DFT results

crystal, symmetry, method, result
sodium cerium manganese selenide (Na2CeMnSe4), P2/m, r²SCAN, electron effective mass 25.00 m0
Ag2CuSe2O6, C2/m, r²SCAN+rVV10, electron mass parallel to the b-axis 3.9 m0; effective electron mass at 3° to the ab-plane normal 29 m0
Y4PI5, C2/m, r²SCAN+rVV10, density of states at the Fermi level with spin-orbit coupling 0.28 per eV per atom
barium zinc gallium germanide (Ba2ZnGa3Ge4), P-4m2, r²SCAN, unscreened free-carrier plasma energy ħω_p 5.00 eV; minimum unscreened plasma energy over polarizations 1.20 eV; first (lowest) plasmon energy 12.26 eV; solar absorptance at zero transmittance 41 %; daylight transmittance of a 10 nm film 17 %; hyperbolic spectral bandwidth Δ(ħω) 0.45 eV